DFT results

interstitial H in amorphous In-Ga-Zn oxide (In:Ga:Zn = 1:3:2), mean over 3 sites with 1 Ga around the site
functional: HSE06
remark: a learned potential made the glass; probably too shallow; leaves out levels buried in the valence band
ε_occ(H) − E_CBM, q = -1: -2.33 eV

interstitial H in amorphous In-Ga-Zn oxide (In:Ga:Zn = 1:3:6), mean over 13 sites with 2 Zn around the site
functional: HSE06
remark: a learned potential made the glass; probably too shallow; leaves out levels buried in the valence band
ε_occ(H) − E_CBM, q = -1: -2.17 eV

interstitial H in amorphous In-Ga-Zn-O with an In:Ga:Zn atomic ratio of 2:1:3, mean over sites
functional: DD-PBE0
remark: a learned potential made the glass; leaves out levels buried in the valence band, so may be too shallow
ε_occ(H) − E_CBM, q = -1: -2.53 eV

interstitial H in amorphous In-Ga-Zn-O with an In:Ga:Zn atomic ratio of 1:4:1, mean over sites
functional: DD-PBE0
remark: a learned potential made the glass; leaves out levels buried in the valence band, so may be too shallow
ε_occ(H) − E_CBM, q = -1: -3.55 eV

interstitial H in amorphous In-Ga-Zn-O with an In:Ga:Zn atomic ratio of 3:1:2, mean over sites
functional: DD-PBE0
remark: a learned potential made the glass; leaves out levels buried in the valence band, so may be too shallow
ε_occ(H) − E_CBM, q = -1: -2.59 eV

interstitial H in amorphous In-Ga oxide (In:Ga = 2:1), mean over sites
functional: HSE06
remark: a learned potential made the glass; probably too shallow; leaves out levels buried in the valence band, so may be too shallow
ε_occ(H) − E_CBM, q = -1: -1.92 eV

interstitial hydrogen in amorphous InGaZnO4, mean over 5 sites with 1 In + 1 Ga around the site
functional: HSE06
remark: a learned potential made the glass; probably too shallow; leaves out levels buried in the valence band
ε_occ(H) − E_CBM, q = -1: -2.19 eV

interstitial H in amorphous In-Ga-Zn-O with an In:Ga:Zn atomic ratio of 2:1:1, mean over 6 sites with 2 In around the site
functional: HSE06
remark: a learned potential made the glass; probably too shallow; leaves out levels buried in the valence band
ε_occ(H) − E_CBM, q = -1: -2.01 eV

H interstitial in amorphous In-Zn-O (In:Zn = 1:5), mean over sites
functional: DD-PBE0
remark: a learned potential made the glass; leaves out levels buried in the valence band, so may be too shallow
ε_occ(H) − E_CBM, q = -1: -2.34 eV

interstitial H in amorphous In-Ga-Zn-O with an In:Ga:Zn atomic ratio of 2:2:1, mean over sites
functional: DD-PBE0
remark: a learned potential made the glass; leaves out levels buried in the valence band, so may be too shallow
ε_occ(H) − E_CBM, q = -1: -2.93 eV

H interstitial in amorphous In-Ga-O (In:Ga = 1:1), mean over 3 sites with 1 In around the site
functional: HSE06
remark: a learned potential made the glass; probably too shallow; leaves out levels buried in the valence band
ε_occ(H) − E_CBM, q = -1: -1.94 eV

H interstitial in amorphous In-Zn-O (In:Zn = 2:1), mean over sites
functional: HISS
remark: a learned potential made the glass; leaves out levels buried in the valence band, so may be too shallow; some of its traps are shallow in r2SCAN, and may ionise in a larger cell
ε_occ(H) − E_CBM, q = -1: -2.36 eV

interstitial H in amorphous In2O3, mean over 3 sites with 3 In around the site
functional: HSE06
remark: a learned potential made the glass; probably too shallow; leaves out levels buried in the valence band
ε_occ(H) − E_CBM, q = -1: -1.61 eV

interstitial H in amorphous In-Ga-Zn-O with an In:Ga:Zn atomic ratio of 5:1:6, mean over sites
functional: HSE06 (relaxed in HSE06)
remark: a learned potential made the glass; probably too shallow; leaves out levels buried in the valence band, so may be too shallow
ε_occ(H) − E_CBM, q = -1: -1.76 eV

H interstitial in amorphous In-Zn-O (In:Zn = 1:1), mean over sites
functional: HSE06 (relaxed in HSE06)
remark: a learned potential made the glass; probably too shallow; leaves out levels buried in the valence band, so may be too shallow; some of its traps are shallow in r2SCAN, and may ionise in a larger cell
ε_occ(H) − E_CBM, q = -1: -1.59 eV

H interstitial in amorphous In-Ga-O (In:Ga = 1:2), mean over sites
functional: HSE06
remark: a learned potential made the glass; probably too shallow; leaves out levels buried in the valence band, so may be too shallow
ε_occ(H) − E_CBM, q = -1: -2.43 eV